DFT results

Task: estimate the SG4 result for Ag3Zn2Al (Cmmm).
Answer: E_f -0.08 eV atom⁻¹

Q: What does PBEsol give for monoclinic In5N2PSbAs (Cm)?
A: The volume is 22.5 Å³/atom.

Q: What does HSE06 give for rhombohedral Ta2W4Nb (R-3m)?
A: The lowest optical phonon frequency at Γ (imaginary shown as negative) is 132.5 cm-1.

Q: What does r²SCAN give for tetragonal Mn3Co4Ge (I4/mmm)?
A: The volume is 11.5 Å³/atom.